{"compound": "SnV2O7", "space_group": "Pa-3, cubic", "method": "r²SCAN", "ν of the strongest IR band [cm^-1]": 894, "integrated molar absorption coefficient of the strongest IR band [km/mol]": 7142, "ΣI_IR [km/mol]": 12667, "maximum polar-mode LO frequency ω_LO [cm^-1]": 1046}
{"compound": "51R-SiC", "system": "T = 300 K", "method": "r²SCAN", "frequency ω at which the normalized cumulative κ_L reaches 50% [cm^-1]": 161, "frequency ω at which the normalized cumulative κ_L reaches 90% [cm^-1]": 346}
{"compound": "Li4RhSbO6", "space_group": "C2, monoclinic", "system": "T = 300 K", "method": "r²SCAN", "κ_L [W m-1 K-1]": 3.5, "isotopically pure lattice thermal conductivity [W m-1 K-1]": 3.5, "κ_lat (grain size 100 nm) [W m-1 K-1]": 2.7, "lattice thermal diffusivity α_L [mm²/s]": 1.0, "volumetric heat capacity at constant volume [MJ/(m³ K)]": 3.36, "heat-capacity-weighted anharmonic linewidth-to-frequency ratio in percent": 6.0}
{"compound": "Mg2Rh4AlGe", "space_group": "P4/mmm, tetragonal", "method": "r²SCAN", "plasma frequency along the a axis [eV]": 4.8, "plasma frequency ω_p along c [eV]": 4.5}
{"compound": "PdSnS", "space_group": "Pca21, orthorhombic", "system": "valence-band holes", "method": "HSE06+SOC", "(PF/τ)_max (300 K) [×10¹⁰ W/(m K² s)]": 20, "(PF/τ)_max (600 K) [×10¹⁰ W/(m K² s)]": 45, "(PF/τ)_max (900 K) [×10¹⁰ W/(m K² s)]": 64}
{"compound": "ordered BaW0.5Mo0.5O4", "space_group": "I-4, tetragonal", "system": "T = 300 K", "method": "r²SCAN", "κ_L [W m-1 K-1]": 2.2, "isotopically pure lattice thermal conductivity [W m-1 K-1]": 2.2, "κ_lat (grain size 100 nm) [W m-1 K-1]": 1.7, "lattice thermal diffusivity α_L [mm²/s]": 1.2, "volumetric heat capacity at constant volume [MJ/(m³ K)]": 1.91, "heat-capacity-weighted anharmonic linewidth-to-frequency ratio in percent": 2.4}
{"compound": "RbNa2BO3", "space_group": "Pmmn, orthorhombic", "system": "electrons as charge carriers", "method": "HSE06+SOC", "(PF/τ)_max (300 K) [×10¹⁰ W/(m K² s)]": 2.9, "(PF/τ)_max (600 K) [×10¹⁰ W/(m K² s)]": 8.1, "(PF/τ)_max (900 K) [×10¹⁰ W/(m K² s)]": 15}
{"compound": "Ti2ZnN", "space_group": "P63/mmc, hexagonal", "method": "r²SCAN", "formation energy [eV/atom]": -1.14}
{"compound": "In3GaO6", "space_group": "Cmc21", "system": "holes", "method": "HSE06+SOC", "(PF/τ)_max (300 K) [×10¹⁰ W/(m K² s)]": 15, "(PF/τ)_max (600 K) [×10¹⁰ W/(m K² s)]": 24, "(PF/τ)_max (900 K) [×10¹⁰ W/(m K² s)]": 34}
{"compound": "ordered BaAgAs0.5P0.5", "space_group": "P-6m2, hexagonal", "method": "r²SCAN+rVV10 and r²SCAN", "highest thickness-shear piezoelectric coupling K² [%]": 0.0, "maximum e_31,f of a clamped film [C/m2]": 0.05, "energy harvesting figure of merit in the optimum orientation [GPa]": 0.02}
{"compound": "RhSnTe", "space_group": "P21/c, monoclinic", "method": "r²SCAN+SOC", "remark": "The undoped crystal's own electrons and holes change the coefficient by 10 μV/K or more up to 10¹⁸ per cm³ at 300 K, up to 10¹⁹ at 600 K and up to 10²⁰ at 900 K, and the second set's often at heavier doping and lower temperature too. Those values hang on the gap, and on giving electrons and holes the same relaxation time. r2SCAN usually makes a gap too narrow. HSE06 gives these bands a gap of 0.49 eV", "thermopower S (undoped, T = 300 K) [uV/K]": 72, "thermopower S (undoped, T = 600 K) [uV/K]": 33, "thermopower S (undoped, T = 900 K) [uV/K]": 18}
{"compound": "ScNi4Sn", "space_group": "F-43m, cubic", "method": "r²SCAN", "superconducting gap parameter Δ [meV]": 0.028, "λ_L [nm]": 78, "SC coherence length (ξ) [nm]": 1500, "phonon-enhanced Sommerfeld coefficient [mJ/(K² mol of formula units)]": 12, "D(E_F) including both spins [per eV per atom]": 0.60, "free-carrier plasma frequency [eV]": 3.0}